Computed values

When the reaction Mo(NtBu)2(NMe2)* + H2 → MoH(NtBu)(NHtBu)(NMe2)* on amorphous Al2O3 with 7.2 OH per nm², carrying the product of O-H* + Mo(NtBu)2(NMe2)2 → O-Mo(NtBu)2(NMe2)* + HNMe2 (2.22 nm² cell, gas at 10 Pa) is calculated with transition-state theory on HSE06-D3(BJ)//r²SCAN+rVV10 (remark: not checked against measurements; one patch of a glass that a learned potential made; the precursor's own reaction is doubtful; the slab has a lower form; with estimated vibrations), the log10 of the rate constant from the adsorbed state in s⁻¹ at 250 °C is -6.1.
When acid-promoted hydrolysis of the Si–C linkage in Si(OH)3–CH2SiH3 (model compound for SiC or SiCO) with aqueous H3O⁺ (no further explicit waters, etchant at 1 mol/L, direct path with no adduct) is calculated with ωB97M-V/C-PCM//B3LYP-D4 (remark: this method missed its lab check; with so few waters the separated reactants lie too high, so the etchant seems too reactive), the activation free energy at 25 °C (largest rise from the reactants or any earlier minimum) is 116.5 kJ mol⁻¹ and the log₁₀(k_TST/s⁻¹) per bond (25 °C, [etchant] = 1 M) is -7.6.
When an unsupported (100) film with a thickness of 0.42 nm, made of cobalt monoaluminide (CoAl) [Pm-3m] (thickness 3 atomic layers, two Al-terminated surfaces, T = 300 K, I ∥ [010]) is calculated with PBEsol (remark: not checked against measurements), the ballistic conductance per width G/W at -0.2 eV relative to the Fermi level is 5.24 G₀/nm, the ballistic conductance per width G/W at -0.1 eV relative to the Fermi level is 5.07 G₀/nm, the ballistic conductance per width G/W at +0.1 eV relative to the Fermi level is 5.97 G₀/nm and the ballistic conductance per width G/W at +0.2 eV relative to the Fermi level is 6.90 G₀/nm.
When a Zn atom (bonded to 4 O; 3.07 Å from the defect) at interstitial H (charge -1; as H on metal; nearest metals Zn at 1.6 Å, In at 1.9 Å, In at 2.9 Å, Zn at 3.1 Å and In at 3.5 Å) in amorphous In-Zn-O with In:Zn = 5:1 is calculated with LAK on r²SCAN geometries (remark: such values missed their lab check; a learned potential made the glass; usually not the lowest form at this charge), the ⁶⁷Zn quadrupole coupling constant (C_Q) is 18.4 MHz.
We ran r²SCAN+rVV10 on the reaction Si-O + HF → Si-F + H-O of one molecule with one Si-O bond in Al2SiO5 in the amorphous state (single reaction site chosen for low E_product, 1.61 Å bond, first shell of attacked Si: 4 O, of leaving O: 1 Si and 1 Al, θ(Si–O–Al) = 155°) (remark: this method missed its lab check on reaction energies; a learned potential made the glass; other bonds change too; the search is unsure in glasses with a metal; the molecule splits at another bond first) and found that its product-state energy with the free molecule plus empty glass as the zero of energy (negative = more stable) is -1.21 eV.
We ran PBEsol on HSE06 geometries on a lanthanum atom occupying a hafnium lattice site in monoclinic hafnium(IV) oxide (charge state +1, total spin 1, approximate point group C1) (remark: a lower, rearranged state exists) and found that its total spin population on the Hf atoms is -0.04 electrons, its total spin population on the La atoms is 0.05 electrons and its total spin population on the O atoms is 2.00 electrons.
When the gas-phase reaction TeH(NiPr2) → TeH(NHiPr) + propene is calculated with transition-state theory on ωB97M(2)//PBE0-D3(BJ) (remark: not checked against measurements), the decadic logarithm of k∞ in s⁻¹ at a temperature of 200 °C is -16.5, the decadic logarithm of k∞ in s⁻¹ at a temperature of 300 °C is -11.2 and the decadic logarithm of k∞ in s⁻¹ at a temperature of 400 °C is -7.5.
We ran HSE06 on r²SCAN geometries on an In atom (bonded to 5 O; 2.26 Å from the defect) at an O vacancy holding one H (charge -1; as H on metal; the missing O was bonded to 4 In; nearest metals In at 2.2 Å, In at 2.2 Å, In at 2.2 Å, In at 2.3 Å and In at 3.6 Å) in amorphous In-Ga-Zn-O (In:Ga:Zn = 10:1:1) (remark: such values missed their lab check, which had only other elements; a learned potential made the glass; it may ionize in a larger cell; metals trap two of the electrons, and in HSE06 such forms are almost never as stable as charge +1) and found that its ¹¹⁵In NQCC (C_Q) is -235 MHz.